Simulation summary

| Formula | Space group | Functional | Percentage change in lattice constant a for a volume change of 1% | Axial strain ε_b (%) at a volume strain of 1% | Δc/c (%) per 1% ΔV/V |
|---|---|---|---|---|---|
| monoclinic Ga3BN4 | Cm | r²SCAN | 0.28 | 0.41 | 0.31 |